## AsHoPt (space group P63/mmc)
r2SCAN results
plasma energy: 3.1 eV
root mean square Fermi speed: 0.59 ×10⁶ m/s
coupling weighted logarithmic mean phonon energy: 8.6 meV
coupling weighted root mean square phonon energy: 12 meV
lambda times mean square phonon energy: 48 meV²
phonon energy below which half of lambda lies: 9.4 meV

## C15 Rh2Y
r2SCAN results
plasma energy: 3.7 eV
root mean square Fermi speed: 0.45 ×10⁶ m/s
coupling weighted logarithmic mean phonon energy: 14 meV
coupling weighted root mean square phonon energy: 16 meV
lambda times mean square phonon energy: 77 meV²
phonon energy below which half of lambda lies: 16 meV